First-principles data

PBE+D3(BJ) run on CdCl2, sheet, two layers, turned 180°, Cl over a deeper Cl finished: lattice constant a = 3.838 Å, mean distance to the nearest neighbour = 2.649 Å, height between the outermost atoms = 8.806 Å, spacing of the two layers' centres = 5.895 Å
PBE+D3(BJ) run on ordered Rb0.5Li0.5Se (P6_3/mmc, #194) (remark: doubtful: it includes the strain energy of another functional's geometry) finished: energy of formation = -0.7 eV/atom
PET-OMat-S+D3(BJ) (machine-learned potential) run on ordered W0.5Mo0.5S2 (P-6m2, #187) finished: volume = 18 Å³/atom
GGA-PBEsol run on ordered Y2Al0.5Ga0.5N3 (P-3m1, #164), (1+1) SL finished: calculated band gap = 0.6 eV